{"formula": "ordinary near-interfacial Si-Si bond in atomistic model 2 of SiO2 on a Si(001) substrate", "case": "1.9 Å into the Si from interface 1, total charge 0, reaction: Si-Si + NH3 → Si-NH2 + H-Si", "xc": "r2SCAN + harmonic transition-state theory", "remark": "one path at one site in one model; an end point may not be fully relaxed; more than one step, with one saddle converged; only H's modes are counted; no tunnelling; not checked against measurements", "H/D KIE for the reverse step at 125 °C": 1.7, "H/D KIE for the reverse step at 400 °C": 1.5}
{"formula": "Ge dangling bond with two Ge and one Si back-bond near the SiO2/Si0.25Ge0.75(001) interface, the Si0.25Ge0.75 relaxed", "case": "0.5 Å into the Si0.25Ge0.75 from interface 2, total charge 0, reaction: Ge• + H2O → Ge-OH + H", "xc": "r2SCAN + harmonic transition-state theory", "remark": "one path at one site in one model; the bonds that change differ from those named; the released atom ends up bonded, not free; may include a change elsewhere in the stack; only H's modes are counted; no tunnelling; not checked against measurements", "H/D KIE for the reverse step at 125 °C": 2.3}
{"formula": "near-interfacial V_O in an amorphous La2O3/SiO2 bilayer, both layers amorphous", "case": "1.2 Å into the amorphous SiO2 from interface 1, total charge 0, reaction: Si-Si + H2O → Si-OH + H-Si", "xc": "r2SCAN + harmonic transition-state theory", "remark": "one path at one site in one model; a route with other bond changes is lower; only H's modes are counted; no tunnelling; not checked against measurements", "H/D KIE for the reverse step at 125 °C": 2.2, "H/D KIE for the reverse step at 400 °C": 1.7}
{"formula": "As dangling bond (back-bonded to two Ga) near the Al2O3/As-terminated GaAs(001) interface", "case": "0.7 Å into the GaAs from interface 1, the upper As-terminated (001) face of GaAs against Al2O3, total charge 0, reaction: As-H + H′2 → As-H′ + HH′", "xc": "r2SCAN + harmonic transition-state theory", "remark": "one path at one site in one model; an end point may not be fully relaxed; more than one step, with one saddle converged; the path dips below its end; only H's modes are counted, with one too many at the saddle; no tunnelling; not checked against measurements", "H/D KIE for the reverse step at 125 °C": 2.2, "H/D KIE for the reverse step at 400 °C": 1.4}
{"formula": "a regular Si-O bond near the interface of HfO2/nitrided SiO2 on Si(001)", "case": "1.4 Å into the amorphous SiO2 from interface 2, the first interface of SiO2 with HfO2, total charge 0, reaction: Si-O + H2 → Si-H + H-O", "xc": "r2SCAN + harmonic transition-state theory", "remark": "one path at one site in one model; an end point may not be fully relaxed; only H's modes are counted, with one too many at the saddle; no tunnelling; not checked against measurements", "H/D KIE for the reverse step at 125 °C": 2.1, "H/D KIE for the reverse step at 400 °C": 1.5}